Simulation summary

| formula | space group | theory | density of states within about 0.2 eV of the Fermi level [states/eV per atom] | spin polarisation near the Fermi level [%] | largest spin moment on one atom [μB] |
|---|---|---|---|---|---|
| CrHf2NbN4 | C2/m | DFT-r2SCAN | 0.390 | 20.87 | 2.455 |